Computed values

| Compound | Symmetry | System | Theory | Remark | ΔE vs. I4/mmm order [meV per atom] |
|---|---|---|---|---|---|
| VAl2Fe | Cccm | - | DFT (r2SCAN) | doubtful: it includes the strain energy of another functional's geometry | 52.06 |
| Cs3H2F | Cmcm | - | M06-SX | doubtful: it includes the strain energy of another functional's geometry | -2.963 |
| Sc4BiSe3 | P2/c, no. 13 | - | DFT-LDA | doubtful: it includes the strain energy of another functional's geometry | -26.41 |
| Nb6MoRu | Pmmm | - | MS-PBEl | doubtful: it includes the strain energy of another functional's geometry | 2.656 |
| NaAcPb2S4 | F222 | - | r2SCANh | doubtful: it includes the strain energy of another functional's geometry | 17.45 |
| TiRu4Al3 | P4/mmm | - | DFT (r2SCAN) | - | 5.505 |
| Ca4BiTe2Br | Cmme, no. 67 | - | r2SCANh | doubtful: it includes the strain energy of another functional's geometry | 18.17 |
| NbW5Mo2 | P42/mmc, no. 131 | - | optB88-vdW | doubtful: it includes the strain energy of another functional's geometry | 0.948 |
| Yb4SiSe3 | Cmmm, no. 65 | - | DFT (PBEsol) | - | -0.910 |
| MoRu4Al3 | Cmmm | Cmmm order with 42% unlike pairs | SCAN+rVV10 | doubtful: it includes the strain energy of another functional's geometry | 2.224 |
| Y4BiTe3 | P2/c, no. 13 | - | DFT-LDA | doubtful: it includes the strain energy of another functional's geometry | 1.653 |
| Au6InSn | Pmmm, no. 47 | - | PET-MAD-S 1.6 (machine-learned potential) | - | 0.678 |
| AgBiSb2Te4 | Cmmm | - | MACE-MPA-0 (machine-learned potential) | - | -16.15 |
| Li3UO4 | Pmmm, no. 47 | - | SevenNet-l3i5 (machine-learned potential) | - | 190.8 |
| PdAu2 | Cmmm, no. 65 | - | EAM (force field) | - | -4.895 |
| Ir3CuZn4 | Pmmm | - | DFT-LDA | doubtful: it includes the strain energy of another functional's geometry | -4.455 |